{"formula": "CaSn(PO4)2", "sg": "P-3", "xc": "hybrid DFT (HSE06)", "computed bandgap [eV]": 5.76}
{"formula": "ScCo4In", "sg": "F-43m", "xc": "hybrid DFT (HSE06)", "computed bandgap [eV]": 0.00}